Computed values

Y2HfFe6Ru3B6 in R-3m by r2SCAN meta-GGA → site magnetic moment (max.) 1.99 Bohr magnetons, Js 0.64 T, magnitude of the spin polarization at the Fermi level 53 %, energy by which FM order is favored over the best competing order 20.2 meV per magnetic atom